Computed values

Ba₄RhGa₃ (Pmm2) by DFT (r2SCAN) => elastic constant (C44) 12.3 GPa, elastic constant (C55) 7.1 GPa, elastic constant (C66) 17.4 GPa
Zr₂Te₄O₁₁Cl₂ (P1̄) by r²SCAN+rVV10 => elastic constant (C24) 8.6 GPa, elastic constant (C25) 7.6 GPa, elastic constant (C26) -0.8 GPa, elastic constant (C34) 10.4 GPa, elastic constant (C35) 1.4 GPa, elastic constant (C36) -1.8 GPa